Calculated properties

| Formula | Space group | Case | Theory | Remark | Result |
|---|---|---|---|---|---|
| cubic ordered Mg$_{0.25}$Zn$_{0.75}$Se | No. 215 | zinc-site germanium, alloy with ordered site occupancies | r2SCAN | - | Bader charge of the Ge atom in charge state +2 1.08 e; Bader charge of the Ge atom in charge state +1 0.84 e; Bader charge of the Ge atom in charge state 0 0.73 e |
| a free-standing (101) film of 8 cation layers cut from polar orthorhombic (Pca21) Hf0.5Zr0.5O2 | - | polar axis c, Hf and Zr in alternate planes, with 1 × (O added as a peroxide) on each face per 37 Å² cell | r2SCAN+rVV10 | not checked against measurements; includes the effect of the field from its faces' net charge; it may have no barrier to the lower form; only metastable | slab energy in excess of the bulk crystal and free O$_{2}$ at 0 K, divided by the total area of both surfaces 2.030 J/m²; relative energy ΔE taking the bulk m-phase (P21/c) and isolated O$_{2}$ at 0 K as zero 621.4 meV per cation; E − E$_{min}$ (E$_{min}$: lowest energy found for this film) 14 meV per cation |
| zincblende boron phosphide | No. 216 | silver in an interstitial position | DD-RSH-CAM + a hydrogenic model with r2SCAN's band mass | a lower state may be missing; less sure for a partly filled d or f shell; this method missed its lab check | ε(+/0) − E$_{v}$ 1.90 eV; E$_{c}$ − ε(+/0) 0.06 eV |
| thermal (non-plasma) ALD of Mo on Mo(110), a MoCp2Cl2 half-cycle followed by a CH$_{3}$CH(CH$_{3}$)OH half-cycle | - | doses: 10 Pa for 2 s then 100 Pa for 10 s, with 5 s purges | a mean-field microkinetic model on r2SCAN+rVV10//rev-vdW-DF2 (worse than guessing on published processes) | this model missed its lab check; the precursor already loosens a ligand as it lands; the model has no sink for the precursor's carbon, so any that stays limits growth; no growth of Mo, with solid C favoured; that may be false, as this functional puts deposition too far uphill | net Mo gain per ALD cycle at a substrate temperature of 100 °C 0.00 atoms/nm²; net Mo gain per ALD cycle at a substrate temperature of 200 °C 0.00 atoms/nm²; net Mo gain per ALD cycle at a substrate temperature of 300 °C 0.00 atoms/nm²; net Mo gain per ALD cycle at a substrate temperature of 400 °C 0.00 atoms/nm² |
| VN | P-6m2 | Mg migration by the vacancy mechanism, on V's site, paired with a vacancy of V | r2SCAN | this method missed its lab check; a structure wasn't relaxed in its final electronic state | activation energy of diffusion at a fixed vacancy concentration 1.96 eV |
| grain-boundary diffusion of Al along the (11$\bar{2}$2)[1$\bar{1}$00] symmetric tilt boundary of hcp Ru | - | - | PBEsol | the same calculation in r2SCAN missed its lab check | ΔE for moving the solute from its most stable bulk Ru site to the segregation site (negative = downhill) -0.34 eV |
| tetragonal hafnium silicate | No. 141 | pair made of oxygen-site nitrogen and the oxygen vacancy, lowest formation energy configuration for each q | r2SCAN | not checked against measurements | trace of the relaxation volume tensor for q = -1, E$_{F}$ at the VBM -0.5 Å3; relaxation volume at charge -1, Fermi level at the bottom of the conduction band -4.5 Å3; slope of defect formation energy vs. (001) biaxial tensile strain, charge state -1, Fermi level at VBM -7 meV/%; dE_f/dε for uniaxial stress ∥ [100] (ε > 0 in tension, q = -1, E$_{F}$ = E$_{VBM}$, min. over orientations) -12 meV/%; maximum strain derivative of the defect formation energy over orientations, uniaxial tension along [100], charge state -1, Fermi level at the VBM 5 meV/% |
| NH2 adsorbed on Pt(111), with a quarter layer of O in fcc hollows (2×2) | - | coverage 0.94 per nm², intact | vdW-DF2 | - | shortest bond from adsorbate N to surface Pt 2.13 angstrom |
| Ho-doped polar orthorhombic HfO$_{2}$ (Pca2₁) with Ho on 12.5% of cation sites and charge-compensating vacancies on 3.12% of O sites | - | 0 GPa, Hf$_{28}$Ho$_{4}$O$_{62}$ quasirandom supercell, single configuration | PBEsol | not checked against measurements | one third of the trace of the optical dielectric tensor 4.99 |
| 2H-aluminum nitride | - | pair made of aluminum-site gallium and interstitial nitrogen, charge -3, C1 but nearly Cs symmetry, further mode above the host's phonon bands: the only one, largest on an N with 4 Al as neighbours | r2SCAN | - | harmonic wavenumber ν̃ 1059 cm⁻¹ |
| clean GaAs(111)B(2×2) slab | - | neutral O atom on As's site, lateral cell area of 1.66 nm² | rev-vdW-DF2//r2SCAN+rVV10 | r2SCAN+rVV10 missed its lab check; includes a rearrangement of the surface; the dopant has lost some of that site's bonds | segregation energy from layer 5 to the adatom position, negative if favorable 0.47 eV; E$_{seg}$ from atomic layer 5 to a surface-layer site carrying an adatom (negative if favourable) -0.25 eV |
| amorphous mixed oxide of indium, gallium and zinc in the atomic proportions 3:1:1 | - | Ga atom (bonded to 4 O; to 5 O without the defect; 3.91 Å from the defect) at an O vacancy (charge 0; the missing O was bonded to 2 In and 2 Zn; nearest metals In at 1.6 Å, In at 1.8 Å, Zn at 2.3 Å, Zn at 2.5 Å and Zn at 3.2 Å) | r2SCAN | not checked against measurements; a learned potential made the glass; includes a lasting rearrangement of the glass; with the core hole its sign may differ | initial-state Ga 1s core-level shift (CLS) from the mean Ga binding energy in the defect-free film 0.48 eV; initial-state contribution to the Ga 1s binding energy shift, referenced to the same atom with no defect present 0.46 eV |
| pristine TiN(100) | - | O atom (in C3H7O; bonded to C, and to Ti of the surface) of the adsorbed product of the step Ti(OiPr)4 → Ti(OiPr)3* + OiPr*, adsorbed at a surface density of 0.86 × 10¹⁴ per cm² | r2SCAN ΔSCF on r2SCAN+rVV10 geometries | its lab check passed, but had no case like this; not fully relaxed in its magnetic state; the product may have lower forms; the hole is probably overscreened in this small cell | binding energy of the O 1s photoemission line (zero at the Fermi level, calibrated using one measured line) 531.32 eV |
| solid Mn(C5H5)(C3F4)(CO)2 (C3F4 has SMILES FC(F)=C=C(F)F) | - | molecular crystal, space group P-1, 2 formula units per primitive cell | rev-vdW-DF2 | this method missed its lab check on differences between like compounds; probably too high, as the crystal has no thermal expansion or disorder | Δ$_{sub}$S at 298 K and 1 bar 222 J/(mol K) |
| H-doped α-Ga$_{2}$O$_{3}$ (space group R-3c), 1.04% H on the O sublattice, 6.5×10²⁰ cm⁻³ | - | neutral dopants in a periodic supercell, undoped r2SCAN lattice parameters, without SOC | r2SCAN | the same calculation in HSE06 missed its lab check | optical effective mass for E ∥ c (pure host, rigid bands, equal electron count) 0.385 m₀; m$_{opt}$,⊥c (undoped host, RBA, matched electron concentration) 0.368 m₀ |
| F-terminated m-ZrO$_{2}$($\bar{1}$11) (18.0 F nm⁻²) | - | ligand transfer F* + TiCl4 → Cl* + TiFCl3, which hands Cl to a top Zr atom (originally bonded to 5 F and 3 O; already with 1 Cl in place of as many F), A = 1.33 nm² per surface cell | rev-vdW-DF2//r2SCAN+rVV10 | r2SCAN+rVV10 missed its lab check on barriers; the saddle may be that of another motion; the starting surface has a lower form; the surface is metastable, as it has a lower form | activation energy from the adsorbed state 0.46 eV; transition-state energy relative to the separated reactants 0.08 eV; activation energy of the reverse reaction, measured from an intermediate 0.14 eV |
| orthorhombic titanium disilicide | No. 63 | vacancy-mediated chromium diffusion, on the Ti site, paired with a V_Ti, axes a < c < b | optB86b-vdW on r2SCAN geometries | the same calculation in r2SCAN missed its lab check; an upper bound | activation energy of diffusion at a fixed vacancy concentration 4.43 eV |
| single Mn adatom at a type-A step edge (square microfacet) of Zn(0001) | - | - | transition-state theory on r2SCAN+rVV10 | this method missed its lab check on barriers; the adatom is metastable, as it's lower once it enters or rearranges the surface; the prefactor is assumed, and may be tenfold off; only a scale, as the barrier is under 3 kT | step-edge exchange rate per path for adatom descent at 100 °C 2.2e+11 s⁻¹; step-edge exchange rate per path for adatom descent at 250 °C 4.5e+11 s⁻¹; step-edge exchange rate per path for adatom descent at 400 °C 6.7e+11 s⁻¹ |
| pristine Ir(111) surface | - | reaction F* + SiMe3* → SiMe3F (ligand's removal by a reducing agent's fragment; following SiMe3F → SiMe3* + F*; the grafted Si is bonded to one Ir of the surface), lateral cell area of 1.02 nm² | r2SCAN+rVV10 | not checked against measurements; other bonds change too | reverse barrier from the adsorbed products 1.25 eV |
| oxygen interstitial close to the amorphous Al$_{2}$O$_{3}$/amorphous In$_{3}$GaZn$_{2}$O$_{8}$ interface | - | charge-dependent bonding (0: 1 Al + 1 O, -2: 3 Al), 5.6 Å within a-Al$_{2}$O$_{3}$ from interface 1 | HSE06 | one site in one model; a metastable level; the defect moves or rebonds away from this site; its depth differs with its charge; this method missed its lab check; includes rebonding | total mass-weighted displacement, -1/-2 21.2 amu^½ Å |
| a bilayer of WSiGeN4 (N-Ge-N-W-N-Si-N from the bottom) on WSi2N4 in AbBcBbA BcCaCcB stacking | - | sites lettered from the bottom, anions in capitals, strained to a common lattice | optB86b-vdW | not checked against measurements | valence-band maximum (VBM) vs. vacuum above the slab -4.552 eV; CBM energy referenced to the top-surface vacuum level -3.363 eV |
| disilicon dinitride oxide | - | primary knock-on silicon atom, sinoite-type lattice with c < b < a, bonded to 3 N, 1 O, 200-atom cell at 0 K, recoil direction about 3° from [$\bar{1}$00] and 15° from a bond to a neighbour, its line 0.2 Å off the Si atom 3.1 Å ahead, one trajectory, recoil energy 27.1 eV | RPBE on r2SCAN geometries | not checked against measurements | stored defect energy after relaxation 8.22 eV |
| otherwise H-covered Ge(110) | - | reaction SiH2Br2(g) → SiH2Br* + Br* (dissociative adsorption) at two bonded surface atoms (bare Ge and bare Ge), 1.36 nm² cell | RPBE//r2SCAN+rVV10 | r2SCAN+rVV10 missed its lab check on barriers | activation energy from the adsorbed state 0.40 eV; transition-state energy relative to the separated reactants 0.63 eV; reverse activation energy 1.28 eV; overall activation energy, largest rise from any state to a later one 0.63 eV |
| aqueous Si-C bond breaking by two HF etchant molecules in the Si(OSiH$_{3}$)(OH)$_{2}$-CH$_{3}$ cluster model of low-k carbon-doped oxide | - | associative alternative to the most favorable pathway found, 1 M etchant as a preformed complex, 3 added explicit waters | PBE0-D3(BJ)/SMD//B3LYP-D4 | this method missed its lab check | activation free energy at 25 °C (largest rise from the reactants or any earlier minimum) 170.3 kJ/mol |